Compound & System & Method & Remark & net unpaired spin on all boron atoms combined [electrons] & net unpaired spin on all nitrogen atoms combined [electrons] & net unpaired spin on all vanadium atoms combined [electrons] \\
\hline
zinc blende BN & vanadium substituting for B, defect charge +1, total spin 1/2, point symmetry close to D2d & PBEsol on HSE06 geometries & not a gapped ground state in this method & 0.08 & 0.02 & 0.90 \\